We ran DFT (r2SCAN) on Al4CuCa3 in Pmmn and found that its heat of formation is -0.28 eV atom⁻¹.

We ran DFT (r2SCAN) on Pt3Pd4Mg in C2/m and found that its heat of formation is -0.26 eV atom⁻¹.

We ran DFT (r2SCAN) on TiWAs4 in Cm and found that its heat of formation is -0.43 eV atom⁻¹.

When C14H10N4 in P21/c is calculated with r2SCAN+rVV10, the heat of formation is 0.10 eV atom⁻¹.

We ran DFT (r2SCAN) on Ta2Se in C2/m and found that its heat of formation is -0.48 eV atom⁻¹.

When ZrCu2 in P6/mmm is calculated with DFT (r2SCAN), the heat of formation is -0.16 eV atom⁻¹.

We ran DFT (r2SCAN) on BaPtAs2O8 in C2/m and found that its heat of formation is -1.57 eV atom⁻¹.

When Fr3NaLi2B2O6 in P-1 is calculated with DFT (r2SCAN), the heat of formation is -2.17 eV atom⁻¹.

When Nb4Fe2BaO14 in P-1 is calculated with r2SCAN+U, the heat of formation is -2.65 eV atom⁻¹.

When PtNiLaSb2 in P4/nmm is calculated with DFT (r2SCAN), the heat of formation is -0.86 eV atom⁻¹.

When PtAuInTe3 in Cmcm is calculated with r2SCAN+rVV10, the heat of formation is -0.29 eV atom⁻¹.

We ran DFT (r2SCAN) on BaFr2P2O6 in R-3m and found that its heat of formation is -2.58 eV atom⁻¹.

We ran DFT (r2SCAN) on Zr4YN6 in Cmcm and found that its heat of formation is -1.92 eV atom⁻¹.

We ran r2SCAN+rVV10 on PuNpK2Te4 in P2/m and found that its heat of formation is -1.42 eV atom⁻¹.

We ran DFT (r2SCAN) on V2Co5GaB2 in P4/mbm and found that its heat of formation is -0.30 eV atom⁻¹.

When HgGeSe in C2/m is calculated with r2SCAN+rVV10, the heat of formation is -0.04 eV atom⁻¹.

When Ga4Cu2NiCa in R-3m is calculated with DFT (r2SCAN), the heat of formation is -0.30 eV atom⁻¹.

We ran DFT (r2SCAN) on Al3Cu2PdHf3 in P-62m and found that its heat of formation is -0.58 eV atom⁻¹.

When In2H2Te2SO11 in C2/c is calculated with r2SCAN+rVV10, the heat of formation is -1.45 eV atom⁻¹.

We ran DFT (r2SCAN) on AlFrH2 in Cmcm and found that its heat of formation is -0.23 eV atom⁻¹.

We ran DFT (r2SCAN) on Cm2Sn2O7 in Fd-3m and found that its heat of formation is -2.71 eV atom⁻¹.

We ran r2SCAN+rVV10 on Ga2AuTe4 in P-42m and found that its heat of formation is -0.25 eV atom⁻¹.

We ran DFT (r2SCAN) on Cu2K2GeS4 in P2/c and found that its heat of formation is -0.82 eV atom⁻¹.

When NaGdPd2F8 in I422 is calculated with DFT (r2SCAN), the heat of formation is -2.66 eV atom⁻¹.